Computed values

With r2SCAN, we obtain for TlCuTcF₆ (P312) a field gradient Vzz (Tc) of 1.26 ×10²¹ V/m², a field gradient's asymmetry (Tc) of 0.00, a quadrupole coupling size (Tc) of 3.93 MHz, a highest NQR line (Tc) of 0.655 MHz, a field gradient Vzz (F) of 9.32 ×10²¹ V/m² and a field gradient's asymmetry (F) of 0.54.

Calculations on C₇H₆ClNO₄S (P1̄) with r²SCAN+rVV10 yield an electron density of states mass of 11 m_e, an effective density of conduction states at 300 K of 8.6e+20 per cm³, a distance to the next conduction band of 0.10 eV, a hole mass of 12 m_e, a hole density of states mass of 7.6 m_e and an effective density of valence states at 300 K of 5.3e+20 per cm³.

Calculations on CaLaNS (R3m) with r²SCAN shifted to the HSE06 gap yield a refractive index at 589 nm (across c) of 2.60 and a refractive index at 589 nm (along c) of 2.51.

With r²SCAN+rVV10, we obtain for CsBiGeTe3 (P21/m) a field gradient Vzz (Cs) of -5.59 ×10²¹ V/m², a field gradient's asymmetry (Cs) of 0.98, a quadrupole coupling size (Cs) of 0.464 MHz, a highest NQR line (Cs) of 0.089 MHz, a field gradient Vzz (Bi) of -5.81 ×10²¹ V/m² and a field gradient's asymmetry (Bi) of 0.85.

Calculations on LaMg2AuIn (I4mm) with r2SCAN yield a nearest neighbours (Au–In) of 2.74 Å, a nearest neighbours (Mg–Au) of 2.74 Å and a nearest neighbours (La–In) of 3.44 Å.

Calculations on LuMnPO (Pmc21) with HSE06 yield a calculated least direct gap of 0.43 eV.

Calculations on manganese tungstate (MnWO₄) (C2/c) with r²SCAN+U yield a formation energy of -2.2 eV/atom. As measured, MnWO4 (monoclinic, P2/c) has a formation enthalpy of -1305 kJ/mol, or -2.254 eV/atom (298 K).

Calculations on Sr₇GeN₆ (Pbcn) with r2SCAN yield an electron mass (along b) of 0.30 m_e, an electron mass (along c) of 0.32 m_e and an electron mass (along a) of 0.34 m_e.

Calculations on KCaInCl₆ (P3̄1c) with r²SCAN+rVV10 yield an electron density of states mass of 1.0 m_e, an effective density of conduction states at 300 K of 2.6e+19 per cm³, a distance to the next conduction band of 0.06 eV, a hole mass of 12 m_e, a hole density of states mass of 20 m_e and an effective density of valence states at 300 K of 2.3e+21 per cm³.

Calculations on RbAu(SeO₄)₂ (P1̄) with r2SCAN yield an electron density of states mass of 12 m_e, an effective density of conduction states at 300 K of 1e+21 per cm³, a distance to the next conduction band of 1.39 eV, a hole mass of 3.4 m_e, a hole density of states mass of 3.5 m_e and an effective density of valence states at 300 K of 1.7e+20 per cm³.

Calculations on TlAsBr₄ (C2/c) with r²SCAN+rVV10 yield a hole mass (at 9° from the normal to the ab plane) of 0.25 m_e, a hole mass (at 9° from a) of 1.7 m_e and a hole mass (along b) of 3.6 m_e.

With r2SCAN, we obtain for La₂Pd₄ZnP₃ (P4̄m2) an absorption of a small sphere in water (400 to 700 nm) of 18 μm²/μm³ and an absorption of a small sphere in water (700 to 1350 nm) of 8.4 μm²/μm³.

Calculations on Ba₂CaPd₃O₆ (Fmmm) with HSE06 yield a calculated band gap of 3.1 eV.

With r²SCAN+rVV10, we obtain for Cs₂Sc₂NpS₆ (C2/m) a formation energy of -2.0 eV/atom.

Calculations on Ca₂Pt₇CuP₃ (I4̄m2) with r2SCAN yield an electrons per atom (filled shells, Pt 5d) of 9.0, a band centre from the Fermi level (filled shells, Pt 5d) of -3.66 eV, an electrons per atom (filled shells, Cu 3d) of 9.8, a band centre from the Fermi level (filled shells, Cu 3d) of -1.92 eV, an electrons per atom (filled shells, P 3p) of 3.8 and a band centre from the Fermi level (filled shells, P 3p) of -5.01 eV.

Calculations on ZnV₂Te₄ (I4₁/amd) with r²SCAN+rVV10 yield a formation energy of -0.5 eV/atom.